Computed values

With DFT-r2SCAN, we obtain for ScMgAl<sub>2</sub> [P4/mmm, no. 123] a unscreened plasma energy of free electrons of 5.12 eV, a least unscreened plasma energy over polarisations of 5.07 eV, a lowest plasmon of 14.24 eV, a plasmonic quality −ε1/ε2 at 633 nm of 0.08, a sunlight absorbed by an opaque piece of 41 % and a daylight through a 10 nm film of 18 %.